Simulation summary

C2Mg, (110)-oriented film, about 14 Å thick, with Ge for the outermost C / r²SCAN / VBM depth below vacuum: 5.6 eV
FeIO6Rb(11-20) (No. 149), 5.0 Å film / r²SCAN / VBM depth below vacuum: 7.0 eV
RbKSe5 (Cm), (010) surface, 12.6 Å film / HSE06 (remark: doubtful: the cells may differ in a second way, such as a distortion that only some of them made, so their differences needn't come from the stated change) / VBM depth below vacuum: 4.6 eV
gray As (No. 166), 2D sheet, 2 layers / GAM / VBM depth below vacuum: 4.9 eV
Li2NiO2 (P-3m1), (0001) surface, 14.8 Å film / GGA-PBEsol / VBM depth below vacuum: 2.3 eV
SSeTlY(11-20) (No. 186), 6.0 Å film / HISS / VBM depth below vacuum: 4.9 eV
N2NbOY(010) (No. 26), 12.3 Å film / r2SCAN+D3(BJ) / VBM depth below vacuum: 5.4 eV
IrPTe(001) (No. 14), 12.1 Å film / GGA-PBEsol / VBM depth below vacuum: 4.8 eV
Hf5S8Se2, neutral Se-on-S antisite defect (Se_S) (site 2 of 4) in a sheet, 30-atom cell / GGA-PBEsol / VBM depth below vacuum: 5.9 eV
In2SeTe (No. 186), 2D sheet, 2 layers / rev-vdW-DF2 (remark: doubtful) / VBM depth below vacuum: 5.8 eV
SrSnF6 (Fm-3m), (001) surface, 8.7 Å film / HSE06 / VBM depth below vacuum: 10.9 eV
Hg5S2Te3(100) (No. 119), 8.9 Å film / HSE06 (remark: doubtful: the cells may differ in a second way, such as a distortion that only some of them made, so their differences needn't come from the stated change) / VBM depth below vacuum: 5.5 eV
O3ScY(001) (No. 62), 8.1 Å film / r²SCAN / VBM depth below vacuum: 6.1 eV
PtSnMoS6 (P312), sheet, 2 layers / rVV10 (remark: doubtful: the cells may differ in a second way, such as a distortion that only some of them made, so their differences needn't come from the stated change) / VBM depth below vacuum: 6.0 eV
ScBi3Se6 (P21/m), (010) surface, 6.0 Å film / HSE06 / VBM depth below vacuum: 5.5 eV
K3OBr (P4/mbm), (100) surface, 10.9 Å film / AM05 / VBM depth below vacuum: 1.1 eV
BaAs2P (C2/m), (001) surface, 13.5 Å film / GGA-PBEsol / VBM depth below vacuum: 3.7 eV
CaHPZn(11-20) (No. 186), 6.0 Å film / GGA-PBEsol / VBM depth below vacuum: 4.3 eV
Tl4ZrSe4 (C2/m), sheet, 1 layer / HSE06 / VBM depth below vacuum: 4.9 eV
MgPSe3, sheet / HSE03 / VBM depth below vacuum: 6.5 eV
Ba2CuGe2O7 (P-421m), (100) surface, 12.7 Å film / r2SCAN+rVV10 / VBM depth below vacuum: 4.1 eV
Br3CsPd(110) (No. 15), 12.7 Å film / GGA-PBEsol / VBM depth below vacuum: 5.2 eV
anticotunnite Li2O(010), 4.6 Å film / GGA-PBEsol / VBM depth below vacuum: 3.8 eV
CdClI, sheet / HSE06 / VBM depth below vacuum: 7.1 eV